At the r²SCAN level, Au₄In₃Sn₃Sb₂ (R3m, rhombohedral) (+0.5% (0001) biaxial strain) shows a calculated bandgap of 0.00 eV. According to PBE0, Li₂PbSnS₂Se₂ (P4̄2m, tetragonal) (P2 ordered phase, 67% dissimilar pairs) has a calculated bandgap of 3.08 eV.